DFT results

an isolated pair of neutral Ga and Tc atoms, lowest electronic state found, head-on collision, by centre-of-mass energy by scalar-relativistic CCSD(T) (remark: not checked against measurements) => closest-approach distance at 1 eV 1.882 angstrom, closest-approach distance at 3 eV 1.775 angstrom, closest-approach distance at 10 eV 1.584 angstrom, closest-approach distance at 30 eV 1.354 angstrom, closest-approach distance at 100 eV 1.079 angstrom, closest-approach distance at 300 eV 0.838 angstrom